DFT results

Zr4Fe2In5 (P2/m, monoclinic) by r²SCAN + spin-orbit coupling => orbital moment μL of Fe for spins parallel to [1 0 −0.31] 0.045 Bohr magnetons